Calculated properties

With ωB97X-D3(BJ), we obtain for gaseous BeF⁻ (singlet, anion of: beryllium monofluoride) a Be–F distance of 1.427 Å.